First-principles data

r2SCAN+rVV10 predicts that In/graphene (single adatom) has a closest C separation at the energetically most favourable adsorption site of 2.78 Å, a height h at the preferred adsorption site, above the top atom of the clean surface of 2.39 Å, a Bader charge at the most stable site of 0.69 e and a size of the adatom's Hirshfeld spin moment at its lowest-energy binding site of 0.00 μ_B.